With GGA-PBEsol, we obtain for a neutral Rh-site vacancy (V_{Rh}) (11-fold site) in Ge3HfPRh6 (P-6m2) (33-atom host supercell, chemical potentials taken from the elemental phases) a formation energy of 1.54 eV.
With r²SCAN, we obtain for a neutral Sn-site vacancy (V_{Sn}) (5-fold site) in lead cadmium tin sulfide (Pb2CdSn3S6) (P-1) (36-atom host supercell, chemical potentials taken from the elemental phases) (remark: doubtful: it includes the strain energy of another functional's geometry) a formation energy of 0.70 eV.